First-principles data

According to r2SCAN ΔSCF on r2SCAN+rVV10 geometries, a C atom (in C7H9; bonded to H and 2 C, and to Ir of the surface; C-C 1.44 to 1.48 Å, C-surface Ir 2.19 Å; one of 3 alike) of the adsorbed product of the step Ru(EtCp)2 → Ru(EtCp)* + EtCp* on bare Ir(111) (coverage 0.98 per nm²) (remark: its lab check passed, but had no case like this; the product may have lower forms) has a BE(C 1s) relative to the Fermi edge with single-line experimental calibration of 284.21 eV.
According to r2SCAN on HSE06 geometries, Pt on Si's site in 4H-SiC (P63mc) (4H polytype, charge -2, spin 1, on the hexagonal site of Si, about C3v symmetry, nucleus: Pt with 4 C at 2.09 to 2.13 Å, part of the defect and with the most spin) (remark: transition-metal guests' couplings missed their lab check; the ground state is unsure; the orbital term is left out, and may be large; in a test radical the isotropic part was over 25% off the all-electron value) has an anisotropic ¹⁹⁵Pt hyperfine coupling constant b (A∥ = a + 2b) of -150 MHz.
At the r2SCAN on HSE06 geometries level, the W_Hf–Sc_Hf pair in monoclinic HfO2 (charge 0, spin 1/2, about C1 symmetry, nucleus: Hf with 7 O at 2.04 to 2.29 Å, 3.39 Å from the atom with the most spin) (remark: hardly checked against measurements for such a metal; the isotropic part lacks core polarization) shows an isotropic component of the ¹⁷⁷Hf hyperfine tensor of 5.05 MHz and a ¹⁷⁷Hf dipolar HFC A_dip (A∥ = A_iso + 2A_dip) of 0.68 MHz.
At the DD-PBE0 on HSE06 geometries level, the Mo_In–Ga_In pair in bixbyite In2O3 (charge +2, spin 1/2, on the In site with 6 O at a mean 2.19 Å and the In site with 6 O at a mean 2.19 Å, about C1 symmetry, nucleus: O with 1 Mo at 1.94 Å and 3 In at 2.25 to 2.36 Å, 1.94 Å from the atom with the most spin) shows an isotropic ¹⁷O HFCC of -2.75 MHz, an anisotropic ¹⁷O hyperfine coupling constant b (A∥ = a + 2b) of -7.52 MHz, a ¹⁷O C_Q of 2.13 MHz and a net spin within the atom's Voronoi cell of 0.047 electrons.
At the r2SCAN meta-GGA level, hexagonal BN (#186) (wurtzite phase, under uniaxial tensile stress in the [2-1-10] direction) (remark: past the first instability in r2SCAN) shows a minimum B–N distance at maximum stress among atoms that are neighbors in the unstrained crystal of 1.51 Å and a d_max(B–N) at peak stress over pairs that are neighbors at zero strain of 1.82 Å.
According to r2SCAN with a full core hole, an O atom (neighbours Ga at 1.85 Å (which has 4 O), Zn at 1.94 Å (4 O), In at 2.14 Å (6 O)) in amorphous 5:1:6 indium-gallium-zinc oxide (defect-free quenched configuration #7, spectral broadening 1 eV, measured ZnO peak used as the energy calibration standard) (remark: not checked against measurements; a learned potential made the glass) has an oxygen K-edge photoabsorption cross section at peak 1 of 2 of 1.12 Mb and an absolute height of the 2nd of 2 peaks in the oxygen K-edge absorption spectrum of 0.93 Mb.
According to ωB97M-V/SMD//B3LYP-D4 with 12 explicit outer waters, [Fe(C2H4NO2)2(H2O)2]⁺(aq) + C2H4NO2⁻(aq) ⇌ [Fe(C2H4NO2)3](aq) + 2 H2O (ligand, in any protonation state: glycinate) (remark: this method missed its lab check; the method's mean absolute error on like measurements is 2.5 log units) has a log10 of the complex formation constant at 25 °C of 5.6 and a standard reaction free energy ΔG° at 25 °C of -32.2 kJ/mol.
According to LC-ωPBE-D3(BJ)/SMD//B3LYP-D4, the aqueous cleavage of the Si-O bond of Si(CH3)(OH)2-OSiH3 (a cluster model of a low-k organosilicate) by H3PO4 (2 further explicit waters, etchant at 1 mol/L, an alternative to the lowest path found, associative path) (remark: this method missed its lab check) has a Δ‡G at 25 °C (greatest increase from the reactants or any preceding local minimum) of 76.9 kJ/mol.
According to RPBE on r2SCAN geometries, the recoil ejection of InCl from the surface of rearranged form of amorphous InGaZnO4 with OH, then modified (OH replaced by Cl: 3.4 per nm²) (kick along the outward normal to the group InCl as a whole, which has 4 In-O bonds to the surface and whose In lies 1.89 Å below the highest atom, 1.16 nm² cell at 0 K) (remark: not checked against measurements; a learned potential made the glass) has a rigid separation energy of neutral InCl from the surface (no atoms relaxed) of 6.03 eV.
According to PBE0-D4//rev-vdW-DF2, solid Y(hmds)(C10H9)2 (C10H9 has SMILES Cc1cc2cccc[c-]2c1) (molecular solid, space group: P21/c, formula units per primitive cell: 4, packing: hypothetical, from the Gd analog) (remark: the same calculation in rev-vdW-DF2 missed its lab check on differences between like compounds) has an electronic energy change on sublimation (no vibrational terms) of 128.3 kJ/mol, an enthalpy of sublimation at 298 K, estimated as the static sublimation energy minus 2RT of 123.3 kJ/mol and a van der Waals (D4) contribution to the static-lattice sublimation energy of 153.5 kJ/mol.
According to DFT (PBEsol), the band of the symmetric N-H stretch of NH2 bonded to Si (2 modes per cell) at the reacting site after the step N-H* + HfCl4 → N-HfCl3* + HCl on α-cristobalite SiO2(101) with 4.9 NH2 per nm² (1.6 nm² cell) (remark: one of several forms of this termination; the product may have lower forms) has an average length of the stretching bonds of 1.025 Å.
At the HSE06 on r2SCAN geometries level, an O atom (bonded to 3 Ga at 1.81 to 1.93 Å) in amorphous form of Ga2O3 (melt-quench model no. 8, without defects) (remark: such values missed their lab check; a learned potential made the glass) shows a nuclear quadrupole coupling constant C_Q of ¹⁷O of 5.37 MHz.
At the HSE06-D3(BJ)//r2SCAN+rVV10 level, the reaction AlCl3(THF)* + 3 H* (on O) → Al vacancy holding 3 H + AlCl3(THF)(g) at a top Al atom (originally bonded to 3 O) on unmodified α-Al2O3(0001) surface (surface unit cell of 1.37 nm²) (remark: not checked against measurements; a state may be metastable) shows an energy required for desorption of the etch product of 2.92 eV.
At the r2SCAN+rVV10 level, tetragonal (P42/nmc) HfO2 with Al on 3.12% of the cation sites, Y on 3.12% of the cation sites and compensating vacancies on 1.56% of the O sites (stress-free, one quasi-random Hf30AlYO63 cell) (remark: this method missed its lab check; the tetragonal cell is distorted, and is tetragonal only on average) shows a total energy relative to the ferroelectric orthorhombic phase (Pca21) of 26.3 meV per formula unit.
At the LAK on r2SCAN geometries level, an O atom (bonded to 1 In and 2 Ga; 2.72 Å from the defect) at an O vacancy holding two H (charge 0; as two H on metals; the missing O was bonded to 2 In and 2 Ga; nearest metals Ga at 2.2 Å, In at 2.3 Å, In at 2.4 Å, Ga at 2.5 Å and In at 3.4 Å) in amorphous 2:3:1 indium-gallium-zinc oxide (remark: such values missed their lab check; a learned potential made the glass) shows a nuclear quadrupole coupling constant C_Q of ¹⁷O of -4.42 MHz.
According to DFT (PBEsol), the band of the Si-H stretch of SiH bonded to three Si (4 modes per cell) at the reacting site after the step BCl3(g) → BCl2* + Cl* (at two bonded surface atoms (bare Si and bare Si)) on otherwise H-terminated Si(110) (1.3 nm² supercell) (remark: not checked against measurements; the product may have lower forms; rough, from few k-points) has an integrated IR absorption intensity per cell, summed over both in-plane polarisations of 140 km/mol.
At the RPBE//rev-vdW-DF2 level, the reaction CH2CH(CH2)NH* → CH2CH(CH2)N* + H* on Al-terminated NiAl(100) (remark: not checked against measurements) shows a ΔE_rxn (species adsorbed separately) of 0.36 eV.
At the LAK on r2SCAN geometries level, wurtzite CdSe (P63mc) with Br on 1.39% of the Se sites (2.4×10²⁰ cm⁻³) (periodic array of neutral dopants, at the undoped r2SCAN+rVV10 lattice, no spin-orbit coupling) (remark: not checked against measurements) shows a ΔE_VBM (doped minus undoped, host cores aligned) of -0.022 eV, a VBM spectral weight of 98 %, a Br character of the VBM of 0.1 %, an energy shift of the bottom of the conduction band on doping, with the cores of the host atoms lined up of -0.029 eV, a spectral weight retained by the conduction band edge of 99 % and a fraction of the conduction band edge state on bromine of 0.4 %.
At the r2SCAN meta-GGA level, hydrogen interstitial (H_i) in a-In-Sn-Zn-O with In:Sn:Zn = 4:1:1 (150-atom cell, configuration 3, Fermi energy at the conduction band edge, ½H2 reference) (remark: a learned potential made the glass; not checked against measurements) shows a ΔE_f of the most stable configuration among the sites, q = +1 of -1.72 eV and a formation energy at the most stable site in charge state -1 (hydride only at charge -1) of 1.31 eV.
According to r2SCAN meta-GGA, an In atom (bonded to 6 O; 3.75 Å from the defect) at interstitial H (charge -1; as H on metal; nearest metals In at 1.8 Å, In at 3.1 Å, In at 3.4 Å, In at 3.5 Å and In at 3.5 Å) in amorphous 4:1:1 indium-gallium-zinc oxide (remark: not checked against measurements; a learned potential made the glass; usually not the lowest form at this charge; without the cell's charged background, about 0.2 eV higher per unit of positive charge; with the core hole its sign may differ) has an initial-state chemical shift of the In 1s binding energy from its mean in the defect-free film of -0.62 eV and an In 1s BE shift (initial state only, same atom, defective minus pristine) of -0.06 eV.
At the r2SCAN+rVV10 level, the reaction HCl(g) → Cl(surface) + 1/2 H2(g) on initially bare AlN(10-10), after adsorbing 13.0 Cl per nm² (0.93 nm² cell) (remark: not checked against measurements; a rebuilt layer, which a real surface needn't reach) shows an integral reaction energy at this coverage, averaged from zero coverage of -0.46 eV.
According to HSE06 on r2SCAN+rVV10 geometries, Ca+Zr co-substituted Al0.75Sc0.25N in the zinc blende structure (cation site fractions: Ca 8.33%, Zr 8.33%) (fully relaxed Al28Sc12Zr4Ca4N48 supercell, one special quasi-random structure) (remark: this method missed its lab check) has a computed band gap (counting any defect levels) of 3.0 eV.
According to r2SCAN meta-GGA, an O vacancy holding one H in amorphous In-Si oxide (In:Si = 5:1) (remark: a learned potential made the glass; not checked against measurements) has a reaction energy per H for filling the vacancy with H from H2(g), standard deviation over sites (q = 0 empty, q = +1 filled, E_F at CBM) of 0.52 eV and a reaction energy per H for filling the vacancy with H from H2(g), standard deviation over sites (q = +2 empty, q = +1 filled, E_F at CBM) of 0.60 eV.
At the HSE06 ΔSCF level, a Ga atom (bonded to 3 N at 1.90 to 1.96 Å and 1 F at 1.99 Å; bonded to the added F; 0.9 Å into the Al0.25Ga0.75N from the interface at the metal face (0001) of Al0.25Ga0.75N) at a Ga dangling bond (backed by three N) with added F (charge 0; 0.2 Å into the Al0.25Ga0.75N from the interface at the metal face (0001) of Al0.25Ga0.75N) in a stack of SiO2 on the polar faces of Al0.25Ga0.75N (remark: atoms' shifts narrowly missed their lab check; one small model of the interface) shows a Ga 2p core-level shift relative to the mean binding energy inside defect-free Al0.25Ga0.75N of 0.69 eV.